Simulation summary

* the reaction Mo((CH3)3CN)2(N(CH3)2)2(g) + 2 SiH4(g) → MoSi2(s) + 2 CH3C(CH2)CH3(g) + 4 HCN(g) + 9 H2(g): ωB97M-V with measured sublimation enthalpies and rev-vdW-DF2's formation energy of the solid (remark: this method missed its lab check) reaction enthalpy at 298 K 4.06 eV
* β-silicon nitride, lead substituting for silicon (Pb<sub>Si</sub>), neutral defects, 1 × 10²⁰ cm⁻³, directionally averaged: r2SCAN + T-matrix and Boltzmann transport (remark: this method missed its lab check; this method makes the pure crystal's conductivity far too high) lattice thermal conductivity at room temperature with a boundary scattering length of 20 nm 16.5 W/m-K, lattice thermal conductivity at room temperature with a boundary scattering length of 100 nm 28.0 W/m-K, lattice thermal conductivity at room temperature with a boundary scattering length of 1000 nm 37.8 W/m-K
* Si<sub>2</sub>Cl<sub>6</sub>* ⟶ SiCl<sub>2</sub>SiCl<sub>3</sub>* + Cl* on a 2.7 nm⁻² EtCp-precovered, Si-terminated CoSi<sub>2</sub>(111) surface, slab cell with a surface area of 1.49 nm²: harmonic transition-state theory on r2SCAN+rVV10//rev-vdW-DF2 (remark: the same calculation in rev-vdW-DF2 missed its lab check on clean surfaces' barriers; the barrier may be too high, as the path starts above the reactants' lowest state; the layer rearranges into a higher form than its reference, and a lower one may exist; the barrier may be too low, as DFT didn't follow the whole path; may be too fast, as any rise to the separated fragments isn't counted) 200 °C forward rate constant, log10(k/s⁻¹) -8.8, 300 °C forward rate constant, log10(k/s⁻¹) -4.9, 400 °C forward rate constant, log10(k/s⁻¹) -2.2, common logarithm of the reaction probability per surface collision from the gas phase at 300 °C, layer blocking not included -18.3
* zinc-blende GaP in F-43m, vacancy of P next to interstitial H, charge -1, spin 1/2, about Cs symmetry, nucleus: Ga with 1 H at 2.29 Å and 3 P at 2.39 to 2.40 Å, with the most spin: DD-PBE0 on HSE06 geometries (remark: the isotropic part lacks core polarization) gallium-69 contact hyperfine constant 2260 MHz, ⁶⁹Ga anisotropic hyperfine parameter b (A∥ = a + 2b) 68.2 MHz
* a-CaMgSi<sub>2</sub>O<sub>6</sub>, reaction Ca-O + NH3 → Ca-NH2 + H-O of one molecule with one Ca-O bond, typical Ca–O bond of 2.44 Å, with 5 O around the attacked Ca and 1 Si, 1 Mg and 2 Ca on the leaving O, at angles of 90°, 95° and 123° to the bond: transition-state theory on r2SCAN+rVV10 (remark: not checked against measurements; a learned potential made the glass; other bonds change too; may be several orders of magnitude too high; the search is unsure in glasses with a metal; a higher saddle may lie on the way; no tunnelling or back reaction) common logarithm of the rate constant in s⁻¹ at T = 25 °C, given a molecule neighboring the bond -16.8, log₁₀ k<sub>eff</sub> (effective rate per bond in s⁻¹, equilibrium with 1 bar gas, 25 °C) -31.4
* the aqueous cleavage of the Si-Si bond of SiH3-SiH3 (a cluster model of silicon) by F⁻, 4 further explicit waters, etchant at 1 mol/L, associative path: r2SCAN-D4/SMD//B3LYP-D4 (remark: this method missed its lab check) G(reactant complex) − G(separated reactants) at 25 °C 26.6 kJ mol⁻¹, activation free energy from the separated reactants to the first transition state (Si–F bond formation) at 25 °C 63.2 kJ mol⁻¹, free energy of intermediate 1 (adduct) at 25 °C with respect to the separated reactants 50.3 kJ mol⁻¹, ΔG(IM2) relative to isolated reactants (bond cleaved, new group on central atom, T = 25 °C) 83.8 kJ mol⁻¹, ΔG(isolated reactants → IM3) at 25 °C (bond broken and new group on the center in IM3) 80.6 kJ mol⁻¹, Gibbs free energy of the fourth transition state (H transfer) relative to the separated reactants at 25 °C 75.2 kJ mol⁻¹
* wurtzite GaN in P63mc, As on N's site next to Cd on Ga's site, in its lowest form at each charge: HSE (remark: the pair may not be bound; its two charges lie on unlike sites or axes; not checked against measurements) acceptor ionization energy (0/-) 1.59 eV, d(E<sub>T</sub> − E<sub>V</sub>)/dp, 0/-1 level 9 meV/GPa, d[E<sub>C</sub> − ε(0/-1)]/dP 29 meV/GPa
* ordered Hf<sub>0.5</sub>Zr<sub>0.5</sub>O<sub>2</sub> in Pc, rhodium substituting for hafnium (Rh<sub>Hf</sub>), total magnetic moment 1 μB for q = -2 and 0 μB for q = -3, metastable configuration at q = -3: HSE (remark: a lower electronic state was found; one vibration describes it poorly; such barriers missed their lab check, and real ones can be far lower) ΔE<sub>b</sub> for electron capture, q = -2 (classical, from potential energy curves along the configuration coordinate) 0.03 eV, Marcus electron-capture barrier, q = -2 0.02 eV
* amorphous ternary oxide containing indium and gallium in a mole ratio of 2 to 1, In atom (bonded to 7 O; to 6 O without the defect; 3.49 Å from the defect) at interstitial H (charge -1; as a hydroxyl; nearest metals In at 2.6 Å, In at 2.6 Å, In at 2.6 Å, Ga at 2.8 Å and In at 2.9 Å): r²SCAN (remark: such values missed their lab check, which had only other elements; a learned potential made the glass; it may ionize in a larger cell; metals trap two of the electrons, and in HSE06 such forms are almost never as stable as charge +1) C_Q (e²qQ/h) of ¹¹⁵In -247 MHz, EFG asymmetry parameter η 0.72
* tantalum monocarbide (TaC) in Fm-3m, under (001)[110] shear, all other stress components relaxed: RPBE (remark: not checked against measurements; in r2SCAN an instability sets in before the peak) engineering shear strain at peak shear stress 25.7 %
* wet-chemical oxidation of the Ge-Ge bond in the germanium model cluster Ge(GeH<sub>3</sub>)<sub>3</sub>-GeH<sub>3</sub> by aqueous peracetic acid containing HF, microsolvated by 3 additional waters, 1 M etchant with its components preassociated, oxidation in a single step: ωB97M-V/C-PCM//B3LYP-D4 (remark: this method missed its lab check) G(reactant complex) − G(separated reactants) at 25 °C 39.4 kJ mol⁻¹, Gibbs free energy of the product complex relative to the separated reactants at 25 °C -307.9 kJ mol⁻¹
* Si–O bond cleavage in Si(CH<sub>2</sub>Cl)(CH<sub>3</sub>)<sub>2</sub>-OSiH<sub>3</sub> (silylated oxide or low-k film cluster model) by OH⁻ in aqueous solution, 1 M etchant, 3 more waters treated explicitly, associative channel: LC-ωPBE-D3(BJ)/SMD//B3LYP-D4 (remark: this method missed its lab check) G(reactant complex) − G(separated reactants) at 25 °C 32.7 kJ mol⁻¹, activation free energy from the separated reactants to the first transition state (Si–O bond formation) at 25 °C 73.5 kJ mol⁻¹, ΔG(separated reactants → intermediate adduct) at 25 °C 61.8 kJ mol⁻¹, free energy of the second transition state (Si–O bond breaking) relative to the isolated reactants at 25 °C 69.2 kJ mol⁻¹, Gibbs free energy of the product complex relative to the separated reactants at 25 °C 7.0 kJ mol⁻¹
* (In, Lu)-codoped w-AlN with In on 8.33% and Lu on 8.33% of cation sites, zero stress, one Al<sub>40</sub>In<sub>4</sub>Lu<sub>4</sub>N<sub>48</sub> SQS supercell, coherent switching path through the planar layered-hexagonal structure: GGA-PBEsol (remark: not checked against measurements) ΔE<sub>sw</sub> (switching barrier) 216.3 meV per formula unit, ΔE(reversed − initial), same dopant site occupancy 4.2 meV per formula unit, spontaneous polarisation along c, taken as half the switched charge 125.8 μC/cm2
* solution-phase oxidation by HO<sub>2</sub>⁻ of the Si–Si linkage in SiF<sub>3</sub>–SiH<sub>2</sub>SiH<sub>3</sub> (a cluster mimicking silicon, with water as solvent), stepwise oxidation mechanism, 3 additional explicit waters, etchant concentration 1 mol/L: LC-ωPBE-D3(BJ)/SMD//B3LYP-D4 (remark: this method missed its lab check) Gibbs energy of the fourth transition state relative to the separated reactants (2 Si-O bonds form, Si-Si breaks, O-O breaks and H transfer, 25 °C) 5.0 kJ/mol, Gibbs free energy of the product complex relative to the separated reactants at 25 °C -589.4 kJ mol⁻¹
* one adsorbed Ir atom on an Pd(100) substrate: GGA-PBEsol adatom–Pd bond length (shortest) at the most stable site 2.49 Å, height above the topmost atom of the clean surface at the most stable adsorption site 1.48 Å, Bader charge at the preferred adsorption site -0.01 e, Hirshfeld spin moment (absolute value) of the adsorbed atom at its global-minimum adsorption site 1.25 μ_B
* clean h-La<sub>2</sub>O<sub>3</sub>(0001) surface, C atom (bonded to 3 H and C) of intact adsorbed EtSH, adsorbate coverage of 0.83 per nm²: HSE06 ΔSCF on r2SCAN+rVV10 geometries (remark: not checked against measurements; at best metastable, as a reacted form is lower; a little less sure, as it converged slowly) C 1s XPS chemical shift from C bound to 3 H and one C in gas-phase CH3CH2SH -0.80 eV